1. InAlPAs (P3m1), -2.4% biaxial strain in the (0001) plane: PET-OMAD-S (machine-learned potential) E(ε) − E(0) 12.33 meV/atom, mean in-plane normal stress in the tension-positive convention -3.484 GPa
2. Li2ZnOSe (P4/mmm), +2.4% uniaxial strain along [100], other dimensions held: MACE-MPA-0 (machine-learned potential) E(ε) − E(0) 2.509 meV/atom, uniaxial stress (tension positive) 2.467 GPa
3. CdZn3S3Se (Pm), (001)-plane biaxial strain: +1.5%, cell clamped out of plane: Stillinger-Weber (force field) E(ε) − E(0) 5.330 meV/atom, mean in-plane normal stress in the tension-positive convention 2.536 GPa
4. In2Ga3AlSb6 (P3m1), shear strain of +3% between the [1-100] and [11-20] directions: PET-OMAD-S+D3(BJ) (machine-learned potential) E(ε) − E(0) 2.082 meV/atom, stress in shear 0.755 GPa
5. Fe3Co2Ni (P2/m), (100) biaxial strain, ε = +1%: MEAM (force field) E(ε) − E(0) 2.594 meV/atom, mean in-plane normal stress in the tension-positive convention 3.505 GPa
6. SiGe (P3m1), (0001) biaxial strain, ε = +1%: GFN1-xTB (tight binding) E(ε) − E(0) 2.274 meV/atom, mean in-plane normal stress in the tension-positive convention 1.565 GPa
7. SnPtS4, 2D form, uniaxial strain εxx = +2%, x ∥ shortest lattice vector: PET-OMAD-S (machine-learned potential) E(ε) − E(0) 3.143 meV/atom, in-plane uniaxial stress (+ tensile, − compressive) 1.338 N/m
8. WGeSi (C2/m), (010) biaxial strain, ε = -2.4%: PET-OMAD-S (machine-learned potential) E(ε) − E(0) 23.77 meV/atom, mean in-plane normal stress in the tension-positive convention -11.73 GPa
9. FeIrP (Amm2), -3% biaxial strain in the (001) plane: PET-OMat-S (machine-learned potential) E(ε) − E(0) 16.38 meV/atom, mean in-plane normal stress in the tension-positive convention -6.888 GPa
10. delta-MgB2H8, (100) biaxial strain, ε = +1%: MACE-MPA-0 (machine-learned potential) E(ε) − E(0) 0.257 meV/atom, mean in-plane normal stress in the tension-positive convention 0.467 GPa
11. SnSiO4 (Cc), +2.4% strain along the [010] axis, no transverse cell relaxation: r²SCAN E(ε) − E(0) 1.185 meV/atom, uniaxial stress (tension positive) 1.328 GPa
12. Ga3AlAs4 (P-4m2), (001) biaxial strain, ε = +1%: GFN1-xTB (tight binding) E(ε) − E(0) 1.124 meV/atom, mean in-plane normal stress in the tension-positive convention 0.724 GPa
13. Hf3TiN4 (Pmm2), [001] axis strained uniaxially by -0.75%: PET-OMat-S (machine-learned potential) E(ε) − E(0) 0.878 meV/atom, uniaxial stress (tension positive) -3.227 GPa
14. B2 RbCl, [110] axis strained uniaxially by +1.2%: GGA-PBEsol E(ε) − E(0) 0.274 meV/atom, uniaxial stress (tension positive) 0.295 GPa
15. β-InGaO3, (001) biaxial strain, ε = +3%: PET-OMat-S+D3(BJ) (machine-learned potential) E(ε) − E(0) 18.26 meV/atom, mean in-plane normal stress in the tension-positive convention 7.478 GPa
16. Ta9Co2S6 (P-62m), (0001)-plane biaxial strain: +1.5%, cell clamped out of plane: SevenNet-0 (machine-learned potential) E(ε) − E(0) 4.991 meV/atom, mean in-plane normal stress in the tension-positive convention 2.805 GPa
17. CoZnO2 (P3m1), -1.2% biaxial strain in the (0001) plane: rigid-ion Morse (force field) E(ε) − E(0) 1.874 meV/atom, mean in-plane normal stress in the tension-positive convention -2.183 GPa
18. Hf2Ti3N5 (I4/mmm), [001] axis strained uniaxially by +2.4%: PET-OMat-S (machine-learned potential) E(ε) − E(0) 7.774 meV/atom, uniaxial stress (tension positive) 9.223 GPa
19. PbSnSe2 (R-3m), [11-20] axis strained uniaxially by +2.4%: GGA-PBE E(ε) − E(0) 2.733 meV/atom, uniaxial stress (tension positive) 1.320 GPa
20. BaSrTi2O6 (Fm-3m), (001) biaxial strain, ε = +1.5%: PET-OMat-S (machine-learned potential) E(ε) − E(0) 5.443 meV/atom, mean in-plane normal stress in the tension-positive convention 4.456 GPa
21. Sb2O2ClBr, sheet, +1.2% uniaxial strain in its plane, at right angles to a shortest lattice vector: PET-OMat-S+D3(BJ) (machine-learned potential) E(ε) − E(0) 0.403 meV/atom, in-plane uniaxial stress (+ tensile, − compressive) 0.420 N/m
22. PtS (P42/mmc), -0.75% biaxial strain in the (001) plane: GGA-PBEsol E(ε) − E(0) 1.023 meV/atom, mean in-plane normal stress in the tension-positive convention -1.195 GPa
23. Mo4Se3Te5 (Pm), [010] axis strained uniaxially by +3%: rVV10 E(ε) − E(0) 5.555 meV/atom, uniaxial stress (tension positive) 2.242 GPa
24. Ni3Fe (R-3m), (0001) biaxial strain, ε = +3%: EAM (force field) E(ε) − E(0) 19.41 meV/atom, mean in-plane normal stress in the tension-positive convention 8.508 GPa
25. wurtzite AlN (P63mc), (0001) biaxial strain, ε = -0.75%: MEAM (force field) E(ε) − E(0) 1.329 meV/atom, mean in-plane normal stress in the tension-positive convention -2.764 GPa
26. cubic perovskite CsCaF3 (Pm-3m), (001) biaxial strain, ε = +1%: GGA-PBE E(ε) − E(0) 0.835 meV/atom, mean in-plane normal stress in the tension-positive convention 0.986 GPa
27. Ag2GaVTe4 (I-4), +2% uniaxial strain along [001]: SevenNet-0 (machine-learned potential) E(ε) − E(0) 0.733 meV/atom, uniaxial stress (tension positive) 0.378 GPa
28. FePtNi2 (Pmm2), (001) biaxial strain, ε = -1.5%: EAM (force field) E(ε) − E(0) 2.214 meV/atom, mean in-plane normal stress in the tension-positive convention -2.159 GPa
29. Sr2AlTaO6 (P4/mmm), +1% uniaxial strain along [100], other dimensions held: PET-MAD-S 1.6 (machine-learned potential) E(ε) − E(0) 1.289 meV/atom, uniaxial stress (tension positive) 3.392 GPa
30. BaSnHf2O6 (Amm2), [100] axis strained uniaxially by +0.5%: MACE-MPA-0+D3(BJ) (machine-learned potential) E(ε) − E(0) 0.285 meV/atom, uniaxial stress (tension positive) 1.256 GPa
31. In2AlAs3 (I-4m2), (110) biaxial strain, ε = -3.6%: r²SCAN E(ε) − E(0) 21.21 meV/atom, mean in-plane normal stress in the tension-positive convention -3.698 GPa
32. WMoS2Se2 (P-6m2), (0001) biaxial strain, ε = -3.6%: GFN1-xTB (tight binding) (remark: doubtful: it relaxed to a cell whose proportions differ from the given one's by over 8%) E(ε) − E(0) 30.33 meV/atom, mean in-plane normal stress in the tension-positive convention -7.938 GPa